Ca2ZrIr4Ga3 in #115 | r²SCAN | Drude plasma frequency: 3.36 eV | Fermi-surface rms average of vF: 3.79 ×10⁵ m/s | bulk resistivity × electron mean free path: 18.4 ×10⁻¹⁶ Ω m² | smallest intraband plasma frequency: 2.28 eV | maximum plasma energy ħω_p: 3.79 eV | ρ × λ (best axis): 15.3 ×10⁻¹⁶ Ω m²
Sr2Ir3PtGa4 in P-4m2 | r²SCAN | interband imaginary permittivity ε″ at 3 eV: 11 | interband imaginary permittivity ε″ at 5 eV: 5.0
Ca2MnIrO6 in P21/m | r²SCAN+U | effective valence band density of states (300 K): 1e+20 per cm³ | separation of the two highest valence bands in the VBM spin channel: 0.00 eV | depth of the opposite-spin valence-band top below the VBM: 0.31 eV
Mg2TcGa3 in R-3m | r²SCAN | unscreened Drude plasma frequency ħω_p: 4.11 eV | minimum Drude plasma frequency over polarization directions: 3.82 eV | lowest plasmon energy: 15.28 eV | percentage of solar radiation absorbed by an opaque slab: 50 % | daylight transmittance of a 10 nm film: 27 % | spectral width of the hyperbolic regime: 0.00 eV
Pt2AuGa4 in C2/m | r²SCAN | Ga 4p orbital occupancy per atom: 2.0 | occupied Ga 4p band centre relative to EF: -4.00 eV
TlSr3NiO6 in #15 | r²SCAN+U | electron band mass: 4.20 m_0
C6H12N2O4 in P21 | r²SCAN+rVV10 | average C Bader charge: 0.76 e | average H Bader charge: 0.25 e | average O Bader charge: -1.26 e | average N Bader charge: -1.26 e
Y4SbAsTe2 in #10 | r²SCAN+rVV10 | single-crystal elastic constant C11: 125 GPa | single-crystal elastic constant C12: 35.8 GPa | single-crystal elastic constant C13: 50.8 GPa | single-crystal elastic constant C22: 125 GPa | single-crystal elastic constant C23: 49.7 GPa | single-crystal elastic constant C33: 105 GPa
NiRh4Ga3 in #166 | r²SCAN | minimum Rh–Ga interatomic distance: 2.53 Å | minimum Ni–Rh interatomic distance: 2.60 Å
CuCoFeF6 in #102 | HSE | magnitude of the largest Fe magnetic moment within atomic spheres: 3.46 μB | magnitude of the largest Co magnetic moment within atomic spheres: 2.62 μB | magnitude of the largest Cu magnetic moment within atomic spheres: 0.82 μB
Ce5ON4 in #71 | HSE | computed energy gap: 0.0 eV
monoclinic strontium aluminate | r²SCAN | mean Sr Bader volume: 17.6 Å^3 | mean Al Bader volume: 3.5 Å^3 | mean O Bader volume: 17.8 Å^3
ordered Ba0.5Ca0.5Te in #59 | r²SCAN+rVV10 | EFG tensor eigenvalue Vzz for Ba: -3.22 ×10²¹ V/m² | quadrupole asymmetry parameter for barium: 0.77 | magnitude of the Ba quadrupole coupling constant: 18.4 MHz | maximum barium nuclear quadrupole resonance (NQR) frequency: 10.0 MHz | EFG tensor eigenvalue Vzz for Ca: 1.49 ×10²¹ V/m² | quadrupole asymmetry parameter for calcium: 0.28
Y2PtAu3Ga4 in #115 | r²SCAN | mean Y Bader volume: 16.4 Å^3 | mean Pt Bader volume: 23.5 Å^3 | mean Au Bader volume: 25.4 Å^3 | mean Ga Bader volume: 15.0 Å^3
K2AlBr5 in #107 | r²SCAN+rVV10 shifted to the HSE06 gap | refractive index extrapolated to infinite wavelength: 1.71 | high-frequency dielectric constant ε∞: 2.93 | 589 nm refractive index: 1.74 | long-wavelength refractive-index anisotropy: 0.046 | birefringence at a wavelength of 589 nm: 0.051 | Abbe's number: 35
La6GeP2S3 in #12 | r²SCAN+rVV10 | lightness in the CIE L*a*b* color space: 56 | redness (a*): -1 | yellowness (b*): -8 | C* (CIELAB color): 8
ScMg5Rh6 in #65 | r²SCAN | density of states at the Fermi level: 0.42 per eV per atom
Ba2SnS4 in #40 | r²SCAN+rVV10 | minimum Sn–S interatomic distance: 2.40 Å | minimum Ba–S interatomic distance: 3.00 Å
chlorothionite (K2Cu(SO4)Cl2) | r²SCAN | electron band mass: 15.00 m_0
AmTiO3Cl in #12 | r²SCAN shifted to the HSE06 gap | refractive index extrapolated to infinite wavelength: 2.06 | high-frequency dielectric constant ε∞: 4.26 | 589 nm refractive index: 2.14 | long-wavelength refractive-index anisotropy: 0.074 | birefringence at a wavelength of 589 nm: 0.126 | Abbe's number: 15
Gd3CuO6 in #2 | HSE | computed minimum direct band gap: 2.50 eV
Ba4BiSbO in #107 | r²SCAN shifted to the HSE06 gap with spin–orbit coupling | computed offset of the absorption onset above the band gap: 0.10 eV | absorption threshold for vertical transitions at α = 10 μm⁻¹: 1.88 eV | α_direct at λ = 589 nm: 16 per μm | limiting efficiency of a 0.5-micrometre-thick solar cell based on the direct absorption spectrum: 22.5 %
Zr2TiRh2In3 in #38 | r²SCAN | G-modulus: 57.4 GPa | E-modulus: 150 GPa | Poisson ratio: 0.30 | calculated density: 8.41 g cm⁻³ | bulk modulus B: 127 GPa | universal anisotropy index A^U: 0.10
ScAgSn in #186 | r²SCAN | Sc 3d partial density of states at the Fermi level per eV per Sc atom: 0.35 | Ag 4d partial density of states at the Fermi level per eV per Ag atom: 0.027 | Sn 5s partial density of states at the Fermi level per eV per Sn atom: 0.003 | Sn 5p partial density of states at the Fermi level per eV per Sn atom: 0.071
C5H4MnN2O5 in #4 | r²SCAN+rVV10 | in-plane electron effective mass: 7.8 m_0 | density of states effective mass for electrons: 9.2 m_0 | conduction band effective density of states Nc at 300 K: 6.9e+20 per cm³ | splitting between the lowest CB and the next like-spin CB: 0.04 eV | density of states effective mass of holes: 22 m_0 | effective valence band density of states (300 K): 2.6e+21 per cm³
ordered PuBr1.5Cl0.5 in #12 | r²SCAN+U | magnetic moment: 2.0 μB per atom
gadolinium scandate in #74 | HSE | computed energy gap: 5.3 eV
HfZr4C4 in #87 | r²SCAN | ρλ product along the least favorable axis: 24.2 ×10⁻¹⁶ Ω m²
BaRhIrGe2 in I-4m2 | r²SCAN | single-crystal elastic constant C11: 174 GPa | single-crystal elastic constant C12: 67.4 GPa | single-crystal elastic constant C13: 49.4 GPa | single-crystal elastic constant C33: 69.1 GPa | single-crystal elastic constant C44: 46.5 GPa | single-crystal elastic constant C66: 77.3 GPa
ScPtGaSi in #12 | r²SCAN | Fermi-level density of states g(EF) in the presence of SOC: 0.28 per eV per atom
PaPuS3 in #62 | r²SCAN | site-resolved magnetic moment (Pa): 1.01 μB | site-resolved magnetic moment (Pu): 4.98 μB
Y3RhAl3Ge2 in #189 | r²SCAN | enthalpy of formation: -1.0 eV per atom